A (0 1 0)-oriented surface of Mg5In2 (Ibam) (Mg-terminated, with In beneath) was studied in r²SCAN, where its work function equals 3.9 eV.
Within r2SCAN with HSE06 band edges, O vacancy in rhombohedral BiAlO3 (R3c) (in the growth that favours it most) is found to have a defect formation energy at the valence band maximum (q = +2) of -2.84 eV, a defect formation energy at the valence band maximum (q = +1) of 0.28 eV, a defect formation energy at the valence band maximum (q = 0) of 3.11 eV, a defect formation energy at the valence band maximum (q = -1) of 7.22 eV, a defect formation energy at the valence band maximum (q = -2) of 10.94 eV and a defect formation energy at the valence band maximum (q = -3) of 15.27 eV.
Within HSE, the (010) surface of CsSO3F (P21/c) (ending in OF over Cs, from the bulk band edges) is found to have an IP of 8.3 eV.
Within r2SCAN with HSE06 band edges, a N-on-In antisite in ordered In0.5Ga0.5N (Pmc2_1) is found to have a zero-phonon line (ZPL) for electron capture at q = +1 of 1.00 eV, a lattice reorganization energy λ (e⁻ capture, initial q = +1) of 1.55 eV, an average vibrational quantum for electron capture by a centre of charge +1 of 22 meV, a lower-bound Huang-Rhys factor for capture of an electron by the defect with charge +1 of 70.9 and a classical barrier for nonradiative electron capture in the +1 charge state of 0.05 eV.
Within r²SCAN, a (0 1 1)-oriented surface of Ag2TeO3 (P2_1/c) (O-terminated, with Te beneath) is found to have a surface energy of 0.3 J m-2.
Within r2SCAN on a learned potential's paths, Sn_i migration in thoreaulite (SnTa2O6) (ion charge: 2, path: the easiest) is found to have a barrier height for migration of 0.82 eV.
Si on Ge's site in Be2GeSiAs4 (I-4) (in the growth that favours it most) was studied in r2SCAN with HSE06 band edges, where its defect formation energy E^f for a mid-gap Fermi level equals 0.01 eV.
Within r²SCAN, a (10-10)-oriented surface of CsV3O6(SeO3)2 (P6_3) (O-terminated, with half a layer of O, half a layer of O and CsVSe beneath) is found to have a surface energy of 0.4 J m-2.
Si substituting for Al in Al4GeO8 (C2/m) (Wyckoff position 4i (0.46, 0, 0.29), at the chemical potential limit that most favours the defect) was studied in r2SCAN with HSE06 band edges (remark: further charges may be stable), where its defect formation energy at the valence band maximum (q = +1) equals -2.61 eV and its defect formation energy at the valence band maximum (q = -1) equals 8.68 eV.
Within PBE0, Al on Si's site next to interstitial F in α-quartz SiO2 (P3221) (remark: Al_Si–F_i can rearrange into a lower defect) is found to have an ε(-/2-) − E_v of 3.93 eV.
Within r²SCAN, O on P's site in zinc-blende InP (F-43m) (remark: at or just beyond a band edge in HSE06) is found to have an ε(0/-) − E_v of 1.14 eV.
A self-trapped electron in La3MgAlS7 (P63) was studied in r²SCAN (remark: no self-trapped carrier was found), where its self-trapping energy equals 0.00 eV.
A (0001)-oriented surface of alpha-Cr2O3 (Cr-terminated, with 3 O beneath) was studied in r2SCAN+U, where its Δz of surface Cr (positive away from the slab center) equals -0.49 angstrom.
The (001) surface of AgAsSeS (Pm) (ending in Se over As) was studied in r²SCAN, where its work function equals 5.3 eV.
Within HSE, the Ba-Sn pair (Ba_Hf–Sn_Hf) in m-HfO2 is found to have an E_b (isolated defects minus complex) for (Ba_Hf–Sn_Hf)⁻ from Ba_Hf⁻ + Sn_Hf⁰ of 0.55 eV and an E_b (isolated defects minus complex) for (Ba_Hf–Sn_Hf)²⁻ from Ba_Hf²⁻ + Sn_Hf⁰ of 0.35 eV.
Within HSE, a (0 0 1)-oriented surface of C7H6NNaO3S2 (P2_12_12_1) (H-terminated, with CH beneath, from the bulk band edges) is found to have an IP of 5.7 eV.
The (001) surface of Ba2TiS4 (P21/m) (ending in Ba over S) was studied in r2SCAN+rVV10, where its Δz of surface Ba (positive away from the slab center) equals -0.34 angstrom.
Within r2SCAN with HSE06 band edges, a native In interstitial in wolframite-type InVO4 (P2/c) (remark: further charges may be stable) is found to have a luminescence band width at 300 K for capture of a hole by the defect with charge +2 of 0.45 eV.
The (103) surface of Sr10Bi4O3 (I4/mmm) (ending in half a plane of Sr over SrO) was studied in r2SCAN+rVV10, where its scalar surface stress ½ Tr f (positive if tensile) equals 0.9 N/m.
Within r2SCAN with HSE06 band edges, C substituting for N in Tb3ONSe2 (C2/m) is found to have a ZPL (h⁺ capture at q = -1) of 1.56 eV, a lattice reorganization energy λ (h⁺ capture, initial q = -1) of 0.50 eV, an avg. phonon energy (h⁺ capture at q = -1) of 34 meV, a lower bound on the HR factor for hole capture at charge -1 of 14.6, a classical barrier for nonradiative hole capture in charge state -1 of 0.56 eV and an emission maximum assuming radiative hole capture by a center of charge -1 of 1.06 eV.
The O vacancy in ScAlTeO6 (P-31c) was studied in r2SCAN with HSE06 band edges (remark: further charges may be stable), where its zero-phonon line (ZPL) for electron capture at q = +1 equals 3.06 eV, its lattice reorganization energy λ (e⁻ capture, initial q = +1) equals 1.28 eV, its average vibrational quantum for electron capture by a centre of charge +1 equals 66 meV, its lower-bound Huang-Rhys factor for capture of an electron by the defect with charge +1 equals 19.2, its classical barrier for nonradiative electron capture in the +1 charge state equals 0.62 eV and its peak photon energy emitted if electron capture by the +1 charge state is radiative equals 1.79 eV.
A (0 1 0)-oriented surface of Li4(O2)3 (Cc) (terminated by 2 O (out of 3 O), with 2 Li, 2 Li, 3 O, 2 O, O, 2 Li, 2 Li, O, 2 O, 3 O, 2 Li, 2 Li, 3 O and 2 O beneath and, on the other side, terminated by O (out of 3 O), with 2 O, O, 2 Li, 2 Li, O, 2 O, 3 O, 2 Li, 2 Li, 3 O, 2 O, O, 2 Li, 2 Li, O, 2 O, 3 O and 2 Li beneath) was studied in r²SCAN, where its avg. surface energy γ_s equals 0.39 J m-2 and its average isotropic surface stress (positive = tensile) equals -0.6 N/m.
A random solid solution of Sr2V0.5Cr0.5O4 (I4/mmm) was studied in r2SCAN+U, where its average volume per atom equals 13 Å³/atom.
Within r²SCAN, a (0 0 1)-oriented surface of CeNiGa6 (P4/mmm) (terminated by half a layer of Ce, with Ga beneath) is found to have a Ce magnetic moment (topmost sites, within atomic spheres) of 0.97 μB.
A (1 1 0)-oriented surface of G-phase Ta6Co16Si7 (terminated by 2 Co, with 2 Ta beneath and, on the other side, Ta2Co8Si3-terminated, with 2 Co beneath) was studied in r²SCAN, where its avg. surface energy γ_s equals 2.64 J m-2 and its average isotropic surface stress (positive = tensile) equals 2.3 N/m.
The (010) surface of BaZnGeSe4 (Ama2) (ending in Se over GeSe2 (out of ZnGeSe2), Zn (out of ZnGeSe2), Se and 2 Ba, from the bulk band edges) was studied in HSE, where its IP equals 7.9 eV.
Within r²SCAN, a (11-22)-oriented surface of SrSiTeO6 (P312) (O-terminated, with O beneath) is found to have a Δz of surface O (positive away from the slab center) of -0.20 angstrom.
The neutral H vacancy in BaC2O4·2H2O (P2_1/c) (4e site (0.46, 0.24, 0.47), under H-rich conditions) was studied in r2SCAN+rVV10, where its unrelaxed formation energy E_f equals 3.26 eV and its change in net magnetisation equals 1 μB.
Within r²SCAN, a random solid solution of MoxCr1−xSi2 (x = 0.881) (P6_222) is found to have a ΔE_f of -0.4 eV/atom.
Within HSE, the (010) surface of CaZnFe(AsO4)2(O2) (P-1) (ending in O over Fe (out of CaFe) and O, from the bulk band edges) is found to have an electron affinity of 6.2 eV.
Within r²SCAN, a (1 0 0)-oriented surface of TiAuIn (F-43m) (terminated by half a layer of Au, with TiIn beneath) is found to have a surface energy of 1.7 J m-2.
A (1 3 0)-oriented surface of Ba2BiAlS5 (Cmc2_1) (S-terminated, with 2 S and S beneath, from the bulk band edges) was studied in HSE, where its IP equals 6.1 eV.